Calculated properties

According to harmonic transition-state theory on optB88-vdW//rev-vdW-DF2, the reaction CH3C(CH2)C(CH3)CH3* → dmbd* + H* on Ru/Si-terminated CsCl-type RuSi(110) (dmbd: 2,3-dimethylbutadiene) (remark: the same calculation in rev-vdW-DF2 missed its lab check on barriers) has a log10 of the rate constant of the forward reaction in s⁻¹ at 200 °C of 7.4, a log10 of the rate constant of the forward reaction in s⁻¹ at 300 °C of 8.4, a log10 of the rate constant of the forward reaction in s⁻¹ at 400 °C of 9.2 and a log10 of the site-normalized backward rate constant in s⁻¹ at unit coverages, 300 °C of 8.2.